Calculated properties

| crystal | symmetry | system | functional | remark | result |
|---|---|---|---|---|---|
| Ca$_{2}$ZnP$_{2}$ | Cmc2$_{1}$ | electron carriers | HSE06 + spin-orbit coupling | - | 300 K Seebeck coefficient when doped to 1e+18 carriers per cubic centimeter -408 μV/K; 300 K Seebeck coefficient when doped to 1e+19 carriers per cubic centimeter -218 μV/K; 300 K Seebeck coefficient when doped to 1e+20 carriers per cubic centimeter -72 μV/K; 300 K Seebeck coefficient when doped to 1e+21 carriers per cubic centimeter -40 μV/K |
| cadmium diphosphide | I4$_{1}$22 | electron carriers | r2SCAN + spin-orbit coupling | The undoped crystal's own electrons and holes change the coefficient by 10 μV/K or more up to 10¹⁸ per cm³ at 900 K, and the second set's often at heavier doping and lower temperature too. Those values hang on the gap, and on giving electrons and holes the same relaxation time. r2SCAN usually makes a gap too narrow. HSE06 gives these bands a gap of 1.36 eV | 300 K Seebeck coefficient when doped to 1e+18 carriers per cubic centimeter -404 μV/K; 300 K Seebeck coefficient when doped to 1e+19 carriers per cubic centimeter -213 μV/K; 300 K Seebeck coefficient when doped to 1e+20 carriers per cubic centimeter -68 μV/K |
| RbSmSe$_{2}$ | R$\bar{3}$m | electron carriers | DFT-HSE06 | - | 300 K Seebeck coefficient when doped to 1e+18 carriers per cubic centimeter -526 μV/K; 300 K Seebeck coefficient when doped to 1e+19 carriers per cubic centimeter -329 μV/K; 300 K Seebeck coefficient when doped to 1e+20 carriers per cubic centimeter -149 μV/K; 300 K Seebeck coefficient when doped to 1e+21 carriers per cubic centimeter -41 μV/K |
| Sm2O2(CN2) | P-3m1 | holes | DFT-HSE06 | - | 300 K Seebeck coefficient when doped to 1e+18 carriers per cubic centimeter 725 μV/K; 300 K Seebeck coefficient when doped to 1e+19 carriers per cubic centimeter 526 μV/K; 300 K Seebeck coefficient when doped to 1e+20 carriers per cubic centimeter 328 μV/K; 300 K Seebeck coefficient when doped to 1e+21 carriers per cubic centimeter 136 μV/K |